formula; symmetry; case; theory; remark; result
4H-SiC; -; Zr substituting for Si, lattice site of multiplicity 2 and Wyckoff letter a, bonded to 4 C, bond lengths averaging 1.88 Å; r2SCAN with HSE06 band edges; -; only stable charge state q 0.00 e
SiOCH model surface of methylated a-SiO₂ (2.8 Si-CH₃/nm², 1.4 OH/nm²); -; "reaction Ru(tmm)(CO)3 → Ru(tmm)(CO)2* + CO (Ru(tmm)(CO)3 = tricarbonyl(trimethylenemethane)ruthenium) at a full inhibitor layer of tris(dimethylamino)(methyl)silane (bound by SiMe(NMe2)3 + H* → SiC5H15N2* + C2H7N; 0.7 per nm²), 1.45 nm² supercell, gas pressure 10 Pa"; transition-state theory on HSE06-D3(BJ)//r2SCAN+rVV10; "not checked against measurements; one patch of a glass that a learned potential made; the slab may have a lower form; with estimated vibrations"; "log10 of the net rate per site in s⁻¹ at 150 °C, ignoring competing reactions -17.0; log10 of the net rate per site in s⁻¹ at 250 °C, ignoring competing reactions -13.8; log10 of the net rate per site in s⁻¹ at 350 °C, ignoring competing reactions -11.7"
AlN(10-10), with one NH2 on each top Al and one H on each top N; -; "band of the Mo-O stretch of O bonded to Mo (mixed with the bend of NH bonded to Al and Mo; the higher in wavenumber of 2 such; one mode per cell) at the reacting site after the step N-H* + MoO2Cl2 → N-MoO2Cl* + HCl, 0.9 nm² cell"; PBEsol; "not checked against measurements; the product may have lower forms; rough, from few k-points"; IR band intensity per simulation cell (sum over both field directions parallel to the surface) 71 km/mol
AgYSb₂; P4/nmm, no. 129; r2SCAN-relaxed structure; r2SCAN with spin–orbit coupling; -; "product of bulk resistivity and electron mean free path for current along a, with constant mean free path 20.5 ×10⁻¹⁶ Ω m²; ρ₀λ product along c (constant mean free path approximation) 108 ×10⁻¹⁶ Ω m²; resistivity times electron mean free path (same λ for all states, from the directional mean of the conductivity) 28.1 ×10⁻¹⁶ Ω m²"
reaction Mo(N(CH3)2)4* → Mo(N(CH3)2)3* + N(CH3)2* on Mo(110) precovered with 11.4 H per nm²; -; slab cell with a surface area of 1.75 nm²; harmonic transition-state theory on optB88-vdW//rev-vdW-DF2; "the same calculation in rev-vdW-DF2 missed its lab check on clean surfaces' barriers; may be too fast, as any rise to the separated fragments isn't counted"; "base-10 logarithm of the forward reaction rate constant in s⁻¹ at 200 °C 10.7; base-10 logarithm of the forward reaction rate constant in s⁻¹ at 300 °C 11.0; base-10 logarithm of the forward reaction rate constant in s⁻¹ at 400 °C 11.1; log10 of the unblocked reaction probability per gas-surface encounter at 300 °C (no blocking by the layer) 0.0"
Si(111), with one H on each top Si atom; -; "C atom (in CHF2; bonded to H and 2 F, and to Si of the surface) of reacted CF2 (turned into CHF2 (with H from the slab, on Si)), coverage 0.87 per nm²"; r2SCAN ΔSCF on r2SCAN+rVV10 geometries; other products may be lower; C 1s XPS binding energy referred to the vacuum level of the surface before adsorption and calibrated to a single measured peak 293.06 eV
amorphous In-Ga-Zn oxide (In:Ga:Zn = 2:2:1); -; In atom (bonded to 6 O at 2.12 to 2.43 Å), defect-free, quenched sample 3; LAK on r2SCAN geometries; "such values missed their lab check, which had only other elements; a learned potential made the glass"; indium-115 quadrupolar coupling C_Q 170 MHz
amorphous InGaZnO4 (cooled at 270 K/ps); -; O atom (bonded to 2 In and 1 Zn at 2.05 to 2.14 Å), defect-free, quenched sample 4; HSE06 on r2SCAN geometries; "such values missed their lab check; a learned potential made the glass"; ¹⁷O NMR quadrupolar coupling parameter C_Q 4.97 MHz